Calculated properties

an N vacancy near the interface of pseudomorphic Al0.5Ga0.5N on GaN(0001), 3.5 Å into the Al0.5Ga0.5N from interface 1, the Ga face, (0001), of GaN against Al0.5Ga0.5N, at a site bonded to 2 Al + 2 Ga by DFT-HSE06 (remark: one site in one model; one charge is only metastable; this method missed its lab check) -> energy of the 0/-1 transition level relative to the valence-band edge of Al0.5Ga0.5N 3.87 eV, depth of the (0/-1) level below the Al0.5Ga0.5N conduction band minimum 0.28 eV
in-plane F diffusion along the coincidence interface between Rh(111) and Si-terminated 3C-SiC(111), 4:3 coincidence cell, rotation angle 30°, SiC strained by 0.7% and 0.7% by DFT-PBEsol (remark: the same calculation in r2SCAN missed its lab check; an idealized interface) -> ΔE_seg (reference: most stable solute site in bulk Rh, negative = segregation favored) -2.11 eV